{"compound": "SnSi3", "space_group": "C2", "system": "neutral Sn vacancy, 32-atom cell", "method": "GGA-PBE", "density of electronic states g(E) within roughly 0.4 eV on either side of the Fermi level [states/eV per atom]": 0.222}
{"compound": "AlGaTi2", "space_group": "#47", "method": "r2SCAN+SOC", "density of electronic states g(E) within roughly 0.4 eV on either side of the Fermi level [states/eV per atom]": 0.723}
{"compound": "ReSSe", "system": "2D sheet", "method": "WC", "density of electronic states g(E) within roughly 0.4 eV on either side of the Fermi level [states/eV per atom]": 0.569}
{"compound": "Ir2TaZrSi2", "space_group": "#31", "method": "r²SCAN", "density of electronic states g(E) within roughly 0.4 eV on either side of the Fermi level [states/eV per atom]": 0.442}
{"compound": "CrTi2N3", "space_group": "#164", "system": "Nb incorporated on the Cr sublattice, 1 in 4", "method": "r²SCAN", "density of electronic states g(E) within roughly 0.4 eV on either side of the Fermi level [states/eV per atom]": 0.384, "spin polarisation in the vicinity of the Fermi level [%]": 1.26, "net spin magnetic moment per cell [Bohr magnetons]": 6.909, "maximum local spin moment [Bohr magnetons]": 2.513}
{"compound": "Mo6LaS8", "space_group": "#148", "system": "neutral S self-interstitial, 30-atom cell", "method": "GGA-PBE", "remark": "doubtful", "density of electronic states g(E) within roughly 0.4 eV on either side of the Fermi level [states/eV per atom]": 0.275}
{"compound": "Hf4ZrNbN6", "space_group": "P3m1", "method": "r²SCAN", "density of electronic states g(E) within roughly 0.4 eV on either side of the Fermi level [states/eV per atom]": 0.306}
{"compound": "HfMoN2", "space_group": "P-6m2", "method": "GGA-PBE", "density of electronic states g(E) within roughly 0.4 eV on either side of the Fermi level [states/eV per atom]": 0.533}
{"compound": "MoTaS3Se", "space_group": "#156", "system": "Bi incorporated on the S sublattice (site 1 of 3), 1 in 12", "method": "optB88-vdW", "density of electronic states g(E) within roughly 0.4 eV on either side of the Fermi level [states/eV per atom]": 0.303}
{"compound": "Nb3TaO8", "space_group": "#47", "method": "r²SCAN", "density of electronic states g(E) within roughly 0.4 eV on either side of the Fermi level [states/eV per atom]": 0.428}
{"compound": "HfTi3CN3", "space_group": "#123", "system": "neutral antisite Ti on the Hf sublattice, 32-atom cell", "method": "GGA-PBE", "density of electronic states g(E) within roughly 0.4 eV on either side of the Fermi level [states/eV per atom]": 0.390}
{"compound": "bcc Tl", "method": "PBE+D3(BJ)", "remark": "doubtful", "density of electronic states g(E) within roughly 0.4 eV on either side of the Fermi level [states/eV per atom]": 0.540}
{"compound": "Ti4GeSi7", "space_group": "C2", "system": "Hf substituting for Ti (next to 10 Si), 25% Hf", "method": "GGA-PBE", "density of electronic states g(E) within roughly 0.4 eV on either side of the Fermi level [states/eV per atom]": 0.360}
{"compound": "MoTaS4", "system": "P incorporated on the S sublattice (next to 1 Mo and 2 Ta) in a sheet, 4.17% P", "method": "GGA-PBE", "density of electronic states g(E) within roughly 0.4 eV on either side of the Fermi level [states/eV per atom]": 0.466}
{"compound": "epsilon-SnAg3", "space_group": "#59", "system": "neutral antisite Sn on the Ag sublattice (site 1 of 2), 32-atom cell", "method": "GGA-PBEsol", "density of electronic states g(E) within roughly 0.4 eV on either side of the Fermi level [states/eV per atom]": 0.302}
{"compound": "Al3B4N6P", "space_group": "#44", "system": "C incorporated on the N sublattice (site 4 of 6), 16.7% C", "method": "GGA-PBE", "density of electronic states g(E) within roughly 0.4 eV on either side of the Fermi level [states/eV per atom]": 0.137}
{"compound": "pyrite-type IrS2", "system": "Sb incorporated on the Ir sublattice, 25% Sb", "method": "TPSS", "density of electronic states g(E) within roughly 0.4 eV on either side of the Fermi level [states/eV per atom]": 0.511}
{"compound": "MoTaN2", "space_group": "#187", "system": "neutral antisite Ta on the Mo sublattice, 36-atom cell", "method": "GGA-PBEsol", "density of electronic states g(E) within roughly 0.4 eV on either side of the Fermi level [states/eV per atom]": 0.399}
{"compound": "ReO3-type MoO3", "space_group": "#221", "system": "neutral Mo self-interstitial, 32-atom cell", "method": "GGA-PBEsol", "density of electronic states g(E) within roughly 0.4 eV on either side of the Fermi level [states/eV per atom]": 0.384}
{"compound": "Co3Ti3GeSi2", "space_group": "#157", "system": "neutral antisite Ge on the Si sublattice, 27-atom cell", "method": "GGA-PBEsol", "density of electronic states g(E) within roughly 0.4 eV on either side of the Fermi level [states/eV per atom]": 0.741, "net spin magnetic moment per cell [Bohr magnetons]": 0.000, "maximum local spin moment [Bohr magnetons]": 0.000}
{"compound": "Si2GeSn", "space_group": "#160", "method": "LDA", "density of electronic states g(E) within roughly 0.4 eV on either side of the Fermi level [states/eV per atom]": 0.101}
{"compound": "AgTe2Se", "space_group": "I4/mmm", "method": "GGA-PBE", "remark": "doubtful", "density of electronic states g(E) within roughly 0.4 eV on either side of the Fermi level [states/eV per atom]": 0.491}
{"compound": "Ni2Pt4IrCoSi8", "space_group": "#8", "method": "GGA-PBE", "density of electronic states g(E) within roughly 0.4 eV on either side of the Fermi level [states/eV per atom]": 0.283, "mixing energy relative to IrPt2NiSi4 and CoPt2NiSi4 in the Pm structure [meV atom⁻¹]": 0.707}
{"compound": "ScTaC2", "space_group": "R-3m", "method": "BLYP", "density of electronic states g(E) within roughly 0.4 eV on either side of the Fermi level [states/eV per atom]": 0.154}
{"compound": "W3VGe2Si6", "space_group": "#12", "system": "As incorporated on the Si sublattice (next to 1 Ge, 4 Si, 3 V and 2 W), 1 in 18", "method": "r²SCAN", "density of electronic states g(E) within roughly 0.4 eV on either side of the Fermi level [states/eV per atom]": 0.220}
{"compound": "SbNbS4", "space_group": "#187", "method": "r2SCAN+D3(BJ)-ATM+SOC", "density of electronic states g(E) within roughly 0.4 eV on either side of the Fermi level [states/eV per atom]": 0.511}
{"compound": "Nb2TaCN2", "space_group": "#71", "system": "neutral Nb monovacancy, 30-atom cell", "method": "GGA-PBEsol", "density of electronic states g(E) within roughly 0.4 eV on either side of the Fermi level [states/eV per atom]": 0.364}
{"compound": "NbTa2C3", "space_group": "#71", "system": "neutral Ta monovacancy, 30-atom cell", "method": "LDA", "density of electronic states g(E) within roughly 0.4 eV on either side of the Fermi level [states/eV per atom]": 0.273}
{"compound": "Cu3Co2IrMoW", "space_group": "#6", "method": "GGA-PBEsol", "density of electronic states g(E) within roughly 0.4 eV on either side of the Fermi level [states/eV per atom]": 0.881, "mixing energy relative to WMoIrCo5 and WMoIrCu5 in the Amm2 structure [meV atom⁻¹]": 45.13}
{"compound": "WTaSe4", "space_group": "#187", "method": "PBE+D3(BJ)", "density of electronic states g(E) within roughly 0.4 eV on either side of the Fermi level [states/eV per atom]": 0.366}
{"compound": "Nb5TaC2N4", "space_group": "#1", "system": "neutral Nb monovacancy (site 5 of 5), 24-atom cell", "method": "SCAN", "density of electronic states g(E) within roughly 0.4 eV on either side of the Fermi level [states/eV per atom]": 0.323}
{"compound": "Ag3Cu3Sn2", "space_group": "Pmm2", "system": "under -0.75% of biaxial strain in the (100) plane (on the ordered crystal's own axes)", "method": "GGA-PBE", "density of electronic states g(E) within roughly 0.4 eV on either side of the Fermi level [states/eV per atom]": 0.254}